First-principles data

PBEsol on HSE06 geometries gives a F substitutional on O next to an Y substitutional on Hf in o-HfO2 (space group Pca2_1) (charge +1, spin 1/2, on the O site with 3 Hf at a mean 2.10 Å, about C1 symmetry, nucleus: Hf with 7 O at 2.09 to 2.23 Å, 2.12 Å from the atom with the most spin) (remark: the electron may be partly the host's own; the isotropic part lacks core polarization) an isotropic ¹⁷⁷Hf hyperfine coupling a of -13.6 MHz and an axial ¹⁷⁷Hf hyperfine coupling b (A∥ = a + 2b) of -0.40 MHz.